Calculated properties

r2SCAN meta-GGA predicts that Fe2Ni2Ir [P42/mnm, tetragonal] has a mass density of 11.62 g/cm3, a decomposition energy (negative if stable) of 49 meV per atom, a cohesive energy of 5.26 eV/atom and a N(E_F) of 0.37 per eV per atom.

r2SCAN meta-GGA gives BaGa2TiO6 [P1, triclinic] a mass density of 4.80 g/cm3, a decomposition energy (negative if stable) of 127 meV per atom and a cohesive energy of 5.57 eV/atom.

r2SCAN meta-GGA gives InGa2AlO6 [P21/m] a mass density of 5.64 g/cm3 and a decomposition energy (negative if stable) of 29 meV per atom.

r2SCAN meta-GGA gives ordered Sn0.25Si0.75 [P1, triclinic] a mass density of 3.51 g/cm3, a decomposition energy (negative if stable) of 47 meV per atom and a cohesive energy of 4.27 eV/atom.

r2SCAN meta-GGA predicts that Cu2ZnSiO4 [I-42m, tetragonal] has a mass density of 5.31 g/cm3, a decomposition energy (negative if stable) of 170 meV per atom and a cohesive energy of 4.74 eV/atom.

r2SCAN+rVV10 gives CdIn2GeAs4 [P-42m, tetragonal] a mass density of 5.58 g/cm3, a decomposition energy (negative if stable) of 41 meV per atom, a cohesive energy of 3.07 eV/atom and a N(E_F) of 0.04 per eV per atom.

r2SCAN meta-GGA gives W2N3 [Cm, monoclinic] a mass density of 12.52 g/cm3, a decomposition energy (negative if stable) of -112 meV per atom, a cohesive energy of 6.62 eV/atom and a N(E_F) of 0.02 per eV per atom.

r2SCAN meta-GGA predicts that Mn2Te3 [P-31c] has a mass density of 6.13 g/cm3, a decomposition energy (negative if stable) of 29 meV per atom, a cohesive energy of 3.11 eV/atom and a N(E_F) of 0.34 per eV per atom.